DFT results

gas-phase reaction WH2Cp2 → WCp2 + H2 by PBE0-D3(BJ) (remark: not checked against measurements) → reaction enthalpy at 298 K 177.4 kJ/mol, molar reaction entropy at 298 K, 1 bar 160 J/(mol K)
the gas-phase reaction Zn(NMe2)2 + H2O → Zn(NMe2)(OH) + HNMe2 by PBE0-D3(BJ) (remark: not checked against measurements) → reaction enthalpy at 298 K -24.5 kJ/mol, ΔS of reaction at T = 298 K and p = 1 bar 31 J/(mol K)
gas-phase reaction AlMe2(NHMe) → AlHMe2 + HN=CH2 by ωB97M-V//PBE0-D3(BJ) (remark: not checked against measurements) → reaction enthalpy at 298 K 202.9 kJ/mol, Gibbs free energy of reaction at 298 K and 1 bar 157 kJ/mol, Gibbs free energy of reaction at 500 K and 1 bar 125 kJ/mol, Gibbs free energy of reaction at 700 K and 1 bar 94 kJ/mol
ligand redistribution SiH(CH₃)₃(g) + AlH₃(g) → SiH₂(CH₃)₂(g) + AlH₂(CH₃)(g) by PW6B95-D3(BJ)//ωB97X-D3(BJ) (remark: not checked against measurements) → enthalpy of reaction at 298 K -1.0 kJ/mol
gas-phase reaction SiCl3CH3 → SiCl2CH2 + HCl by RPBE//PBE0-D3(BJ) → reaction enthalpy at 298 K 302.2 kJ/mol
the gas-phase reaction MoCl5 + NH3 → MoCl4(NH2) + HCl by ωB97M(2)//PBE0-D3(BJ) (remark: not checked against measurements) → reaction enthalpy at 298 K -19.5 kJ/mol
gas-phase ligand exchange Ti(N(CH3)2)2Cl2 + AlH3 → TiH(N(CH3)2)Cl2 + AlH2(N(CH3)2) by ωB97M-V//ωB97X-D3(BJ) (remark: not checked against measurements) → enthalpy of reaction at 298 K 22.0 kJ/mol, free enthalpy of reaction ΔrG at 100 °C and 1 bar 12.9 kJ/mol, free enthalpy of reaction ΔrG at 200 °C and 1 bar 9.8 kJ/mol, free enthalpy of reaction ΔrG at 300 °C and 1 bar 6.5 kJ/mol, free enthalpy of reaction ΔrG at 400 °C and 1 bar 3.2 kJ/mol
gas-phase reaction WOF4 → WOF3 + F by optB88-vdW//PBE0-D3(BJ) → reaction enthalpy at 298 K 567.1 kJ/mol
gas-phase reaction BiI3 + H2O → BiI2(OH) + HI by PBE0-D3(BJ) (remark: not checked against measurements) → reaction enthalpy at 298 K 105.7 kJ/mol, ΔS of reaction at T = 298 K and p = 1 bar 15 J/(mol K)
the gas-phase reaction Ir(acac)3 + H2 → IrH(acac)2 + Hacac, acac: acetylacetonato by PBE0-D3(BJ) (remark: not checked against measurements) → reaction enthalpy at 298 K 64.4 kJ/mol, ΔS of reaction at T = 298 K and p = 1 bar 103 J/(mol K)
gas-phase reaction SiBr3I → SiBr2I + Br by optB88-vdW//PBE0-D3(BJ) (remark: not checked against measurements) → reaction enthalpy at 298 K 334.4 kJ/mol
gas-phase reaction AlH2(OEt) → AlH2(OH) + C2H4 by PBE0-D3(BJ) (remark: not checked against measurements) → reaction enthalpy at 298 K 65.0 kJ/mol, ΔS of reaction at T = 298 K and p = 1 bar 143 J/(mol K)